First-principles data

We ran hybrid DFT (HSE06) on the mercury tantalum niobium oxide Hg2TaNbO6 (#1) and found that its net moment is 0.00 μB/atom.
When Si(SeO3)2 (#147) is calculated with DFT (r2SCAN), the net moment is 0.00 μB/atom.
When SrPbLa2Ni2Ru2O12 (P1) is calculated with DFT (r2SCAN), the net moment is 0.00 μB/atom.
When Mn3CoNi2 intermetallic (#164) is calculated with DFT (r2SCAN), the net moment is 2.33 μB/atom.
We ran DFT (r2SCAN) on the magnesium zirconium nitride MgZr4N6 (#12) and found that its net moment is 0.00 μB/atom.
When the hafnium titanium nitride HfTiN2 (#194) is calculated with DFT (r2SCAN), the net moment is 0.00 μB/atom.
We ran DFT (r2SCAN) on the palladium silver phosphide Pd6Ag2P (#225) and found that its net moment is 0.00 μB/atom.
We ran DFT (r2SCAN) on Ni2(SeO3)ClF (#19) and found that its net moment is 0.00 μB/atom.